DFT-r2SCAN gives the (110) surface of TiAl3 [I4/mmm] (D022 structure, 16.2 Å slab, relaxed in the 1×1 cell, cut between atomic planes 1.35 Å apart, with Al outermost on one side and Ti and Al on the other) (remark: may depend on the slab's thickness; r2SCAN probably overstates the clean faces' magnetism) a work function (on the side cut with Al outermost) of 4.26 eV and a work function (on the side cut with Ti and Al outermost) of 4.46 eV. HSE06 at r2SCAN's lattice predicts that the C–H complex (C_O–H_i) in m-HfO2 (charge -1, at a 4-fold site of O, C1 symmetry, local vibrational mode: the 2nd highest of 2, a bend or wag of H across its bond to C) has a harmonic wavenumber of 1106 cm-1. HSE06 on r2SCAN geometries predicts that an O atom (bonded to 3 In and 1 Zn; 2.68 Å from the defect) at an O vacancy holding one H (charge -1; as H on metal; the missing O was bonded to 2 In and 2 Zn; nearest metals Zn at 2.0 Å, In at 2.1 Å, In at 2.3 Å, Zn at 2.4 Å and Ga at 2.7 Å) in amorphous In-Ga-Zn oxide (In:Ga:Zn = 2:1:2) (remark: such values missed their lab check; a learned potential made the glass; it may ionize in a larger cell; metals trap two of the electrons, and in HSE06 such forms are almost never as stable as charge +1) has a quadrupole coupling C_Q of ¹⁷O of -2.80 MHz. RPBE//rev-vdW-DF2 predicts that the (201) surface of PtSi [Pnma] (outer planes as cut: Pt/Si/Pt/Si at depths of 0.0/0.1/0.3/0.6 Å, axes: 5.7 × 3.6 × 6.0 Å) (remark: not checked against measurements) has a surface energy of 1.11 J/m2. DFT-r2SCAN gives vanadium at the Zr position in tetragonal ZrO2 [P4_2/nmc, tetragonal] (remark: this charge state isn't settled) a distance from the V atom to its nearest neighbour, O (charge -3) of 2.00 Å and a displacement of the V atom from the lattice site (charge -3) of 0.29 Å. HSE06 on r2SCAN+rVV10 geometries gives wurtzite GaN:Ge with 12.5% cation-site substitution and 4.17% of cation sites vacant for charge compensation (stress-free, one quasi-random Ga40Ge6N48 cell, uniform polarization reversal through the layered hexagonal structure) (remark: not checked against measurements) a switching barrier of 425.5 meV per formula unit. RPBE-D3//r2SCAN+rVV10 predicts that ZrCp(NMe2)3 adsorbed on Si(100)-(2×1), with one Cl on each dimer atom (coverage 0.85 per nm², intact) (remark: not checked against measurements; the gap nearly closes, so it's sensitive to the cell and method) has an adsorption energy (negative if bound) of -0.57 eV. HSE06 ΔSCF on r2SCAN+rVV10 geometries predicts that a C atom (in C2H5; bonded to 2 H and C, and to Al of the surface) of reacted ZnEt2 (split into C2H5Zn (on O) and C2H5 (on Al)) on pristine (0001) facet of α-phase Al2O3 (coverage 0.73 per nm²) (remark: not checked against measurements; other products may be lower) has a core-level C 1s binding-energy shift (relative to C bonded to 2 H, C and Zn in gaseous ZnEt2) of -1.68 eV. r2SCAN+rVV10 predicts that hexafluoroacetylacetone (enol) adsorbed on amorphous Si3N4 with 4.3 NH2 and 4.3 NH per nm² (coverage 0.86 per nm², intact) (remark: one small patch, and a learned potential made the glass; the surface is metastable, as it has a lower form; at best metastable, as a reacted form is lower in r2SCAN+rVV10) has a shortest nonbonded distance from adsorbate F to surface H of 2.27 Å and a largest change in C-F bond length on adsorption of 0.014 Å. DFT-HSE06 predicts that B in an interstitial position (B_i) in zinc-blende InAs [F-43m, cubic] (remark: a lower state may be missing; this method missed its lab check) has a lowest stable charge of 0.00 e. transition-state theory on optB88-vdW//r2SCAN+rVV10 predicts that the reaction O-H* + HfCp2Cl2 → O-Hf(C5H5)Cl2* + CpH (HfCp2Cl2 = dichlorobis(cyclopentadienyl)hafnium) on Cu2O(100) with bridging OH at an areal density of 5.6/nm², standing in for copper's native oxide (1.43 nm² cell, gas at 10 Pa) (remark: r2SCAN+rVV10 missed its lab check on sticking probabilities; with estimated vibrations) has a log10 of the net rate per site in s⁻¹, ignoring competing reactions (150 °C) of -2.8, a log10 of the net rate per site in s⁻¹, ignoring competing reactions (250 °C) of -2.6, a log10 of the net rate per site in s⁻¹, ignoring competing reactions (350 °C) of -2.5 and a log10 of the net rate per site in s⁻¹, ignoring competing reactions (450 °C) of -2.4. r2SCAN+rVV10 predicts that w-ZnO:Mg with Mg at 66.7% of cation sites ((0001) film at 0% biaxial strain, one quasi-random Mg32Zn16O48 cell) has a volume per cation site of 23.44 Å³, a c/a ratio of 1.566, a mean internal parameter u of 0.3881 and a mean in-plane stress (positive if tensile) of 0.0 GPa.